Computed values

At the DFT-PBEsol level, WNb2Mo3 (Cmmm) shows a longitudinal sound velocity v_l (polycrystalline) of 5.885 km/s, a speed of sound (shear waves, polycrystal) of 3.054 km/s and a Debye temperature (elastic) of 403.6 K. According to DFT (LDA), Ga2BAlN3As (Pm) has an average volume per atom of 11.6 Å³/atom. At the hybrid DFT (HSE06) level, YSc2 (R-3m) shows an average volume per atom of 27.9 Å³/atom. According to hybrid DFT (HSE06), ZnIn2SnN4 (I-4) has a heat of formation of 0.06 eV/atom.